{"formula": "WSSe", "case": "isolated sheet, biaxially strained in plane by -1%", "xc": "PBEsol", "mean nearest-neighbour distance [angstrom]": 2.437, "thickness t measured between outermost atomic centres [angstrom]": 3.268, "shortest W–neighbor distance in the first coordination shell [angstrom]": 2.399, "largest W–ligand distance in the first coordination shell [angstrom]": 2.514}
{"formula": "ordered Zr0.25Hf0.75O2", "sg": "Cm", "case": "same cell size and shape as ZrTi3O8", "xc": "PBEsol", "mean nearest-neighbour distance [angstrom]": 1.956, "mean bond length between the Hf site and its 6 nearest neighbours [angstrom]": 1.991}
{"formula": "lead monoxide (PbO)", "case": "isolated sheet", "xc": "PBE", "mean nearest-neighbour distance [angstrom]": 2.352, "thickness t measured between outermost atomic centres [angstrom]": 2.396, "lattice constant a [angstrom]": 4.048, "mean bond length between the Pb site and its 4 nearest neighbours [angstrom]": 2.352}
{"formula": "GeSiO4", "sg": "Cmmm", "case": "+1.5% uniaxial strain along [100], other dimensions held", "xc": "PBE", "mean nearest-neighbour distance [angstrom]": 1.835, "shortest O–neighbor distance in the first coordination shell [angstrom]": 1.807, "largest O–ligand distance in the first coordination shell [angstrom]": 1.959}